Relaxed structures from a DFT study of the ligand transfer F* + Zn(C2H5)2 → C2H5* + ZnF(C2H5), which hands C2H5 to a top Hf atom (originally bonded to 5 F and 3 O) on fluorinated monoclinic HfO2(-111), with 18.3 F per nm²

They can include metastable forms and reference structures, such as a clean host or a free molecule. Learned potentials proposed many of the starting structures, and made any amorphous part.

A slab (C4F48H10Hf36O48Zn), relaxed in r2SCAN+rVV10 with the first 48 atoms held:
147
Lattice="11.8704 0 0 -4.9449 11.0328 0 0 0 27.5" pbc="T T F"
F 9.338 1.95 6.002
F 3.736 5.632 6
F -1.868 9.308 6
F 6.496 1.331 6.55
F 0.893 5.012 6.549
F 7.156 8.689 6.55
F 2.478 2.904 6.79
F 8.741 6.584 6.793
F 3.136 10.257 6.793
F -0.059 2.375 6.91
F 6.208 6.051 6.912
F 0.603 9.726 6.913
F 7.902 3.656 7.112
F 2.297 7.333 7.113
F -3.308 11.009 7.113
F 10.588 0.273 7.436
F 4.982 3.952 7.436
F -0.624 7.63 7.437
O 4.238 0.622 7.831
Hf 9.644 2.478 7.787
O -1.368 4.301 7.831
Hf 4.039 6.155 7.787
O 4.898 7.978 7.832
Hf -1.566 9.832 7.786
Hf 6.326 0.195 8.047
Hf 0.721 3.875 8.045
Hf 6.986 7.552 8.046
Hf 3.796 2.488 8.232
Hf -1.809 6.166 8.234
Hf 4.457 9.844 8.233
F 8.348 0.873 8.5
F 2.743 4.551 8.499
F -2.862 8.229 8.502
Hf 0.484 0.349 8.714
Hf 6.749 4.027 8.713
Hf 1.143 7.705 8.713
F 1.806 2.053 8.871
O 5.873 2.157 8.941
F 8.072 5.729 8.873
O 0.267 5.835 8.941
F 2.467 9.407 8.875
O 6.533 9.512 8.942
O -0.677 2.062 9.205
O 5.588 5.74 9.205
O -0.017 9.419 9.206
O 8.494 3.226 9.455
O 2.889 6.904 9.455
O -2.716 10.583 9.456
O 3.809 2.915 10.174
O -1.793 6.591 10.172
O 4.473 10.264 10.172
O 6.603 0.209 10.485
O 0.997 3.885 10.489
O 7.265 7.552 10.479
O 0.21 0.25 10.817
O 6.48 3.927 10.817
O 0.87 7.606 10.816
Hf 5.486 1.982 11.104
Hf -0.097 5.651 11.091
Hf 6.172 9.323 11.089
O 4.206 0.42 11.261
Hf -0.291 2.313 11.297
O -1.399 4.1 11.266
Hf 5.97 5.985 11.294
O 4.876 7.773 11.269
Hf 0.37 9.672 11.304
O 9.625 1.682 11.534
Hf 8.534 3.472 11.501
O 4.021 5.367 11.523
Hf 2.924 7.153 11.514
O -1.572 9.037 11.548
Hf -2.68 10.824 11.517
Hf 8.346 0.116 11.706
Hf 2.75 3.809 11.733
Hf -2.864 7.482 11.718
O 1.76 1.851 11.982
O 8.027 5.524 11.994
O 2.415 9.208 11.988
O 1.639 5.588 12.348
O -3.962 9.251 12.33
O 7.239 1.901 12.351
O -1.178 6.533 12.639
O 5.098 10.208 12.639
O 4.443 2.876 12.656
O -0.266 2.571 13.343
O 5.984 6.183 13.35
O 0.422 9.968 13.358
O 2.649 0.053 13.602
O 8.88 3.693 13.609
O 3.316 7.426 13.593
F 0.172 0.056 13.923
O 2.347 3.624 13.865
O -3.246 7.283 13.861
F 0.807 7.431 13.931
O 3.047 10.96 13.851
Hf 1.482 1.758 14.073
F 6.422 3.691 14.096
Hf 7.735 5.427 14.088
Hf 2.147 9.112 14.104
F -0.124 4.893 14.319
F 6.164 8.54 14.29
F 5.491 1.3 14.415
Hf 7.596 1.896 14.626
Hf 4.392 3.305 14.647
Hf -1.181 6.965 14.575
Hf 5.13 10.623 14.575
Hf 1.894 5.599 14.754
Hf -3.68 9.246 14.769
O 9.647 1.471 14.889
O -1.585 8.844 14.931
Hf -1.408 3.308 15.045
O 3.955 5.2 14.958
Hf 4.844 6.992 15.038
Hf -0.748 10.683 15.049
F 3.197 1.807 15.383
F -2.351 5.466 15.358
F 3.922 9.188 15.382
F 0.331 2.137 15.684
F 6.604 5.859 15.691
F 0.998 9.506 15.702
F 8.325 3.332 15.907
F 2.646 7.136 15.87
F -2.885 10.724 15.913
F 0.14 6.547 16.014
F 6.503 10.153 15.974
F 7.28 0.883 16.196
F 5.43 3.068 16.251
F 1.731 4.455 16.251
F 8.074 8.082 16.254
F 4.474 0.126 16.849
F 5.117 7.507 16.83
F -1.12 3.78 16.857
H 9.302 0.408 17.333
H 10.901 1.097 17.687
H 8.495 5.489 17.725
C 10.032 0.604 18.13
H 6.123 4.667 18.199
H 5.426 10.661 18.49
C 8.21 5.09 18.705
Zn 8.842 3.268 18.847
H 6.381 6.295 18.814
C 6.7 5.255 18.918
C 9.396 1.451 19.233
H 8.755 5.701 19.433
H 8.53 0.923 19.647
H 6.397 4.92 19.913
H 10.108 1.534 20.064

A slab (C4F48H10Hf36O48Zn), relaxed in r2SCAN+rVV10 with the first 48 atoms held:
147
Lattice="11.8704 0 0 -4.9449 11.0328 0 0 0 27.5" pbc="T T F"
F 9.338 1.95 6.002
F 3.736 5.632 6
F -1.868 9.308 6
F 6.496 1.331 6.55
F 0.893 5.012 6.549
F 7.156 8.689 6.55
F 2.478 2.904 6.79
F 8.741 6.584 6.793
F 3.136 10.257 6.793
F -0.059 2.375 6.91
F 6.208 6.051 6.912
F 0.603 9.726 6.913
F 7.902 3.656 7.112
F 2.297 7.333 7.113
F -3.308 11.009 7.113
F 10.588 0.273 7.436
F 4.982 3.952 7.436
F -0.624 7.63 7.437
O 4.238 0.622 7.831
Hf 9.644 2.478 7.787
O -1.368 4.301 7.831
Hf 4.039 6.155 7.787
O 4.898 7.978 7.832
Hf -1.566 9.832 7.786
Hf 6.326 0.195 8.047
Hf 0.721 3.875 8.045
Hf 6.986 7.552 8.046
Hf 3.796 2.488 8.232
Hf -1.809 6.166 8.234
Hf 4.457 9.844 8.233
F 8.348 0.873 8.5
F 2.743 4.551 8.499
F -2.862 8.229 8.502
Hf 0.484 0.349 8.714
Hf 6.749 4.027 8.713
Hf 1.143 7.705 8.713
F 1.806 2.053 8.871
O 5.873 2.157 8.941
F 8.072 5.729 8.873
O 0.267 5.835 8.941
F 2.467 9.407 8.875
O 6.533 9.512 8.942
O -0.677 2.062 9.205
O 5.588 5.74 9.205
O -0.017 9.419 9.206
O 8.494 3.226 9.455
O 2.889 6.904 9.455
O -2.716 10.583 9.456
O 3.811 2.911 10.171
O -1.794 6.594 10.171
O 4.472 10.267 10.175
O 6.605 0.203 10.485
O 0.996 3.88 10.476
O 7.26 7.559 10.479
O 0.211 0.251 10.817
O 6.477 3.926 10.816
O 0.87 7.606 10.815
Hf 5.502 1.973 11.09
Hf -0.102 5.651 11.088
Hf 6.164 9.327 11.093
O 4.212 0.419 11.27
Hf -0.292 2.312 11.295
O -1.396 4.098 11.259
Hf 5.972 5.989 11.296
O 4.871 7.774 11.274
Hf 0.369 9.666 11.3
O 9.631 1.684 11.537
Hf 8.532 3.473 11.509
O 4.024 5.361 11.531
Hf 2.923 7.146 11.513
O -1.578 9.039 11.537
Hf -2.68 10.825 11.515
Hf 8.347 0.126 11.722
Hf 2.737 3.809 11.715
Hf -2.867 7.486 11.716
O 1.762 1.851 11.986
O 8.021 5.533 11.983
O 2.422 9.201 11.99
O 7.247 1.901 12.343
O 1.636 5.58 12.331
O -3.965 9.258 12.333
O 4.431 2.868 12.636
O -1.176 6.538 12.639
O 5.091 10.213 12.652
O -0.253 2.573 13.344
O 5.994 6.218 13.353
O 0.399 9.905 13.354
O 2.652 0.052 13.607
O 8.92 3.745 13.595
O 3.306 7.391 13.609
F 0.168 0.063 13.928
O 2.367 3.626 13.856
F 6.437 3.725 13.939
O -3.24 7.294 13.857
F 0.826 7.401 13.944
O 3.021 10.962 13.859
Hf 1.493 1.761 14.083
Hf 7.751 5.439 14.084
Hf 2.15 9.104 14.091
F 5.484 1.22 14.306
F -0.111 4.898 14.322
F 6.16 8.554 14.305
Hf 4.441 3.287 14.577
Hf -1.166 6.96 14.578
Hf 5.112 10.638 14.59
Hf 7.517 1.894 14.717
Hf 1.916 5.581 14.762
Hf -3.69 9.252 14.771
O 9.606 1.488 14.877
Hf -1.412 3.305 15.017
O 3.999 5.153 14.982
Hf 4.855 6.977 15.041
O -1.597 8.83 14.961
Hf -0.749 10.655 15.037
F 3.243 1.834 15.38
F -2.353 5.494 15.384
F 3.918 9.172 15.375
F 0.325 2.117 15.682
F 6.602 5.802 15.693
F 0.998 9.475 15.695
F 8.315 3.365 15.889
F 2.704 7.069 15.912
F -2.876 10.736 15.913
F 5.759 2.873 16.016
F 0.158 6.545 16.021
F 6.497 10.179 15.983
F 7.336 0.772 16.228
F 1.734 4.432 16.252
F 8.047 8.087 16.254
F 4.525 0.162 16.814
F -1.134 3.769 16.836
F 5.174 7.508 16.822
H 9.714 0.575 17.195
C 9.758 0.773 18.277
H -0.048 1.491 18.295
H 6.948 4.061 18.402
H 8.481 4.899 18.407
Zn 8.843 2.457 18.593
H 6.735 10.785 18.556
H 4.226 10.999 18.728
C 11.208 0.718 18.763
C 7.912 4.115 18.923
H 11.265 0.877 19.842
C 7.697 4.502 20.389
H 7.184 5.464 20.485
H 7.092 3.762 20.918
H 8.642 4.587 20.929
